Calculated properties

the reaction HCOOH* → COOH* + H* on Rh(111) precovered with 9.9 F per nm², 1.01 nm² cell / optB88-vdW//rev-vdW-DF2 (remark: the same calculation in rev-vdW-DF2 missed its lab check on clean surfaces' barriers; the barrier may be too high, as the path starts above the reactants' lowest state; any barrier to entering the layer is left out) / apparent activation energy relative to the gas-phase reactant -0.32 eV
α-GaN, N_i-N_i complex, defect charge 0, C1 point symmetry / r²SCAN / nitrogen–nitrogen bond distance (shortest in the defect centre) 1.236 angstrom / total spin magnetic moment 0 μB
In-Zn-O in the amorphous phase (In:Zn at. ratio 1:5), In atom (bonded to 5 O; 3.52 Å from the defect) at an O vacancy holding two H (charge 0; as two H on metals; the missing O was bonded to 4 Zn; nearest metals Zn at 1.7 Å, Zn at 2.0 Å, Zn at 2.1 Å, Zn at 2.6 Å and In at 3.1 Å) / LAK on r2SCAN geometries (remark: such values missed their lab check, which had only other elements; a learned potential made the glass) / ¹¹⁵In NMR quadrupolar coupling parameter C_Q -100 MHz
Si–N bond cleavage in SiF3-N(CH3)2 (a cluster model of SiCN) by OH⁻ in aqueous solution, 3 additional explicit H₂O, etchant at 1 mol L⁻¹, associative reaction path / ωB97M-V/SMD//B3LYP-D4 (remark: this method missed its lab check; the change with temperature is unreliable; ωB97M-V's Si-N barriers are far below those from measured etch rates) / Gibbs free energy barrier at 80 °C (largest rise from the reactants or any preceding minimum) 52.8 kJ/mol / log10 of the Eyring rate constant per bond (s⁻¹) at 80 °C and 1 M etchant 5.1
B diffusion from a deeper to a shallower site at Si/Ti-terminated TiSi(210), axes b < c < a, 1.0 B atoms/nm², from its most stable site 2.15 to 4.3 Å deep to that up to 2.15 Å deep / r2SCAN+rVV10 on rescaled rev-vdW-DF2 geometries (remark: not checked against measurements) / overall classical barrier height (ZPE excluded) 1.89 eV
free-standing (110) slab of polar orthorhombic (Pca21) ZrO2 with 8 cation layers, polar c axis, 1 × (3 O → 2 N) per 37 Å² cell on each surface / r2SCAN+rVV10 (remark: not checked against measurements) / change in ionization potential relative to the bare film (from the bulk VBM, averaged over both surfaces) -0.55 eV
Ir atom inserted into amorphous La2O3, charge state +1, ground-state site in each structural model, averaged over models / r²SCAN (remark: a learned potential made the glass) / Bader partial charge of iridium 0.36 e / net spin moment 0.7 μB
Ga-Zn-O in the amorphous phase (Ga:Zn at. ratio 1:1), O atom (neighbours Ga at 1.93 Å (which has 4 O), Ga at 1.94 Å (4 O), Ga at 1.97 Å (4 O), Zn at 2.20 Å (4 O); 1.89 Å from the defect) at an O vacancy (charge +2; the missing O was bonded to 2 Ga and 1 Zn; nearest metals Ga at 1.7 Å, Ga at 2.0 Å, Zn at 2.3 Å, Ga at 2.6 Å and Ga at 2.7 Å) / HSE06 on r2SCAN geometries (remark: such values missed their lab check; a learned potential made the glass; the sign means little, as η is near 1) / nuclear quadrupole coupling constant C_Q of ¹⁷O -2.80 MHz / electric-field-gradient (EFG) asymmetry η 0.92
one zirconium atom on an unsupported 1H-WS2 monolayer with two neighbouring sulfur vacancies on the upper side / HSE06+rVV10 on r2SCAN+rVV10 geometries (remark: the same calculation in r2SCAN+rVV10 missed its lab check) / E_ads at the most favorable site, referenced to the isolated atom, positive for binding 6.86 eV / transition-state energy relative to the isolated atom, for passage through the sheet -1.92 eV / relative energy of the deepest site (zero: adatom on pristine sheet) -4.51 eV / relative energy of the pass-through transition state (zero: adatom on pristine sheet) 0.42 eV
elementary step Ir(acac)(CO)2* → Ir(CH3C(O)CC(CH3)O)(CO)2* + H* on Al-precovered Ir(211) (4.4 Al/nm²), 1.82 nm² cell, acac: acetylacetonate / optB88-vdW//rev-vdW-DF2 (remark: the same calculation in rev-vdW-DF2 missed its lab check on clean surfaces' barriers; only an estimate, as no saddle converged) / apparent activation energy relative to the gas-phase reactant -3.66 eV / ΔE_a,app (covered − clean), with gas-phase reference states -0.54 eV
Q³ α-cristobalite SiO2(101) surface (4.9 SiOH nm⁻²), band of the wag of OH2 bonded to Mg (mixed with the rock of OH2 bonded to Mg; skeletal bend at Si bonded to four O; one mode per cell) at the reacting site before the step Mg-O-H* + Hf(NMe2)4 → Mg-O-Hf(NMe2)3* + HNMe2 (earlier: MgCp2 binds at O-H and loses Cp as CpH, then H2O replaces the grafted group's Cp with OH, releasing CpH), 1.6 nm² supercell / GGA-PBEsol (remark: not checked against measurements; other bonds also changed, which the equation doesn't show) / per-cell infrared absorption intensity for light polarized normal to the surface 45 km/mol
β-Si3N4(0001) with 6.0 NH2 and 6.0 NH per nm², etch step (*N)SnF3 + HCl(g) → *NH + SnClF3(g) (HCl breaking the last Sn-N back bond; once the site has reacted with 2 HF; Sn in place of the reacting Si atom; the site also has a dative bond to *NH; the site also has a dative bond to *NH2), 1.50 nm² cell / transition-state theory on r2SCAN+rVV10 (remark: this method missed its lab check on barriers; a higher saddle may lie on the way; a proton is already shared or passed in the adsorbed state; the products lie above the transition state; the saddle covers only a later part of the step) / common logarithm of the rate coefficient in s⁻¹ for crossing the barrier from the adsorbed state at 25 °C -8.3 / common logarithm of the rate coefficient in s⁻¹ for crossing the barrier from the adsorbed state at 250 °C 0.8 / common logarithm of the rate coefficient in s⁻¹ for crossing the barrier from the adsorbed state at 600 °C 5.6
the gas-phase dissociation Cu(OH)(iPr-amd)⁻ (rearranged) → Cu(iPr-amd) + OH⁻, iPr-amd: N,N'-diisopropylacetamidinato / ωB97M-V//ωB97X-D3(BJ) (remark: not checked against measurements; the double hybrid and the other functionals disagree) / dissociation energy (T = 0 K) 3.75 eV
amorphous InGaZnO_x (In/Ga/Zn molar ratio 2/3/1), O atom (bonded to 1 In, 1 Ga and 1 Zn; 3.51 Å from the defect) at an O vacancy holding one H (charge +1; as H on metal; the missing O was bonded to 1 In and 2 Ga; nearest metals Ga at 1.6 Å, In at 2.5 Å, Ga at 2.8 Å, Ga at 2.8 Å and In at 3.2 Å) / r²SCAN (remark: such values missed their lab check; a learned potential made the glass; includes a lasting rearrangement of the glass) / nuclear quadrupole coupling constant C_Q of ¹⁷O -4.02 MHz / electric-field-gradient (EFG) asymmetry η 0.88
gas-phase conversion of W(CH3O)Cl5 to W(CH3O)2Cl4 via protonolysis by CH3OH with release of HCl / ωB97X-D3(BJ) / length of the reacting W–Cl bond in the first reactant 2.28 angstrom / first-reactant Mayer bond order for the W–Cl bond that undergoes reaction 1.13 / Hirshfeld charge q_W in reactant 1 0.62 e / length of the hydrogen–oxygen bond that reacts in the second reactant 0.96 angstrom / Mayer bond order in reactant 2 of the H–O bond involved in the reaction 0.98
vacancy-compensated Mg-doped Pca2₁ Hf0.75Zr0.25O2, Mg on 3.12% of cation sites and vacancies on 1.56% of O sites, all stresses relaxed to zero, one SQS model Hf23Zr8MgO63, homogeneous (not domain-wall) switching with polar and spacer layers swapped / r²SCAN (remark: not checked against measurements) / energy of the switched state relative to the initial state, with the dopant sites unchanged 18.6 meV per formula unit / P_s = ΔP/2 along the c axis 48.5 μC cm⁻²
one Re atom on a free-standing 1H-WSe2 sheet with an O impurity on one Se site of the upper surface, landing site for approach from below / r2SCAN+rVV10 (remark: this method missed its lab check) / height relative to the layer mid-plane (negative below) -1.49 angstrom
monoclinic HfO2 in P21/c, #14, S_O-V_Hf complex, ground-state structure at each charge state q / r²SCAN (remark: not checked against measurements) / lowest principal elastic dipole moment at charge -4 and E_F = E_v (positive sign: defect expands the lattice) 4.2 eV / median eigenvalue of P_ij for q = -4 and E_F = E_v (positive = lattice expansion) 11.8 eV / highest principal component of the elastic dipole tensor, P_max (charge state -4, Fermi level at the valence band maximum, positive for expansion of the host) 25.0 eV
Ge-doped γ-InSe (space group R3m), 2% Ge on the In sublattice, 3.4×10²⁰ cm⁻³, bulk, neutral dopants in a periodic supercell, site with 3 Se and 1 In neighbors above the layer midplane (along z), pristine r2SCAN+rVV10 lattice constants, 3m site symmetry, SOC neglected / TASK on r2SCAN+rVV10 geometries (remark: not checked against measurements; another form is close in energy, and other methods may prefer it) / folding-corrected conduction band slope dE/dk relative to the undoped band's, at the energy one electron per dopant would fill up to 0.96 / spectral weight retained by the unfolded CB at the energy that one electron per dopant would fill it to 96 % / Ge character of the conduction band at the Fermi level corresponding to one electron per dopant 1.4 % / percentage contribution of the replaced atom to the undoped conduction band, at the level it would fill to if each dopant gave one electron 0.8 %
gaseous Cr(CO)5(NCMe)⁻, in loosely held pieces, anion of: (acetonitrile)pentacarbonylchromium / ωB97M-V//ωB97X-D3(BJ) / ground state multiplicity M 2
an O vacancy holding one H in amorphous In-Ge oxide (In:Ge = 5:1), charge +1, with H bonded to In at 1.94 Å, In at 1.98 Å, and 2.58 Å from the nearest O / r²SCAN (remark: a learned potential made the glass; this method's wavenumbers just missed their lab check) / highest harmonic vibrational frequency of H 1321 1/cm / Bader net charge on hydrogen -0.44 e
atomic Cl on Ni-precovered (7.8 nm⁻²) Ni/Si-terminated NiSi(111), 1.16 nm² surface supercell / rev-vdW-DF2 (remark: this method missed its lab check on clean surfaces) / E_ads (negative if bound) -3.94 eV / weakening of adsorption relative to the clean surface (positive if weaker) -0.11 eV
Sb-doped α-Ga2O3 (space group R-3c), 1.56% Sb on the Ga sublattice, 6.5×10²⁰ cm⁻³, neutral dopants arranged periodically, fixed undoped r2SCAN cell, without spin-orbit interaction / TASK on r2SCAN geometries (remark: not checked against measurements) / shift of the lowest split CBM level upon doping -1.808 eV / spectral weight of the lowest level of the split conduction band edge 13 % / doping-induced shift of the second-lowest level of the split conduction band edge 0.173 eV / spectral weight of the second-lowest CBM-derived level 87 %
initially bare CoSi2(111), ending in a Si-Co-Si trilayer, after adsorbing 3.6 Cl per nm², reaction Cl(g) → Cl(surface), 1.10 nm² cell / rev-vdW-DF2//r2SCAN+rVV10 (remark: not checked against measurements) / average ΔE of reaction over the coverage range from zero to the present coverage -3.33 eV
the gas-phase ligand exchange MoO2(acac)2 + SiH3N(CH3)2 → MoO2(N(CH3)2)(acac) + SiH3OC(CH3)(CHC(CH3)(O)), acac: acetylacetonate / r2SCAN-D4//ωB97X-D3(BJ) (remark: not checked against measurements) / 298 K enthalpy of the transition structure for elementary step 2 of 2 on the singlet PES relative to infinitely separated reactants 26.2 kJ/mol
N-doped Pca2₁ Hf0.5Zr0.5O2 with N substituting on 3.12% of the anion sublattice and compensating O vacancies on 1.56% of O sites, (001) film biaxially strained by 0%, one Hf16Zr16O61N2 SQS, P reversal in 32 f.u., lowest path found, path unconstrained / r²SCAN (remark: not checked against measurements; the path passes a structure below both polar states) / barrier height for polarization switching 41.9 meV per formula unit
the aqueous cleavage of the Si-O bond of Si(CH3)F2-OSiH3 (a cluster model of a low-k organosilicate) by HF2⁻, 3 further explicit waters, etchant at 1 mol/L, associative path / LC-ωPBE-D3(BJ)/SMD//B3LYP-D4 (remark: this method missed its lab check; the change with temperature is unreliable; the vibrations don't confirm a saddle) / log10 of the Eyring rate constant per bond (s⁻¹) at 80 °C and 1 M etchant 2.5
α-Al2O3 in R-3c, #167, Ge_Al-Si_Al complex, ground-state structure at each charge state q / HSE (remark: not checked against measurements) / lowest principal elastic dipole moment at charge -2 and E_F = E_v (positive sign: defect expands the lattice) 23.1 eV / median eigenvalue of P_ij for q = -2 and E_F = E_v (positive = lattice expansion) 47.2 eV / highest principal component of the elastic dipole tensor, P_max (charge state -2, Fermi level at the valence band maximum, positive for expansion of the host) 47.2 eV
3C-SiC in F-43m, vacancy on C's site, charge +2 / PBEsol (partly with r2SCAN force constants) + T-matrix (remark: not checked against measurements; the defect's scattering is probably a little low; a charged defect's resonance can depend on the cell's size; from a small supercell, whose images affect the defect strongly; a lower structure may have been missed; this charge state may not be the stable one) / first (lowest) phonon-scattering resonance frequency, from phase shifts, whether sharp or broad 5.6 THz
a single Nb adatom on bare TaC(100) / transition-state theory on r2SCAN+rVV10 (remark: this method missed its lab check on barriers) / site-to-site jump frequency per path along the easiest direction at 25 °C 2e+07 s⁻¹ / site-to-site jump frequency per path along the easiest direction at 100 °C 2e+08 s⁻¹ / site-to-site jump frequency per path along the easiest direction at 250 °C 2.6e+09 s⁻¹ / site-to-site jump frequency per path along the easiest direction at 400 °C 1.1e+10 s⁻¹
amorphous InGaZnO_x (In/Ga/Zn molar ratio 5/1/3), In atom (bonded to 6 O; 2.61 Å from the defect) at interstitial H (charge +1; as a hydroxyl; nearest metals Ga at 2.5 Å, In at 2.6 Å, In at 2.6 Å, In at 2.9 Å and In at 3.1 Å) / r²SCAN (remark: not checked against measurements; a learned potential made the glass; without the cell's charged background, about 0.2 eV higher per unit of positive charge; with the core hole its sign may differ) / initial-state In 1s core-level binding energy shift relative to the In average in the defect-free film 0.13 eV / In 1s binding energy shift in the initial-state approximation, relative to the same atom without the defect 0.16 eV
surface-fluorinated monoclinic ZrO2(-111) (F coverage: 18.0 atoms/nm²), reaction Zr(NMe2)3* + F* + Ga(NMe2)3(g) → Zr(NMe2)4* + GaF(NMe2)2(g) at a top Zr atom (originally bonded to 6 F; already out on the surface, 6.4 Å from its lattice site), on a reconstructed surface, cell area 1.33 nm² / rev-vdW-DF2//r2SCAN+rVV10 (remark: not checked against measurements; includes a rearrangement of the surface; the surface has many rebuilt forms, and lower ones may exist; the surface is metastable, as it has a lower form) / ΔE_rxn for the ligand-uptake step 0.26 eV